Q: What does B3LYP-D4/C-PCM give for the first transition state in the aqueous cleavage of the B-O bond of B(OH)2-OB(OH)2 (a cluster model of B2O3) by OH⁻ (3 further explicit waters, etchant at 1 mol/L, associative path; at this point: B-O forms and H transfer)?
A: The interatomic distance r(B-O) for the bond to the departing group is 1.411 Å, the imag. freq. (abs. value) is 254 1/cm, the length of the forming B–O bond is 1.937 Å and the bond angle between the attacking and departing groups is 100 °.

Q: What does B3LYP-D4/C-PCM give for the first intermediate in the aqueous cleavage of the B-O bond of BF2-OSi(OH)3 (a cluster model of borosilicate glass) by water (3 further explicit waters, in pure water, associative path; at this point: adduct)?
A: The interatomic distance r(B-O) for the bond to the departing group is 1.426 Å.